We ran r2SCAN on an In atom (bonded to 5 O; 2.75 Å from the defect) at interstitial H (charge -1; as H on metal; nearest metals In at 1.8 Å, Zn at 2.0 Å, In at 2.2 Å, In at 2.7 Å and Zn at 2.8 Å) in non-crystalline InGaZnO4 (remark: such values missed their lab check, which had only other elements; a learned potential made the glass; usually not the lowest form at this charge) and found that its quadrupole coupling C_Q of ¹¹⁵In is 279 MHz and its field-gradient asymmetry η is 0.80.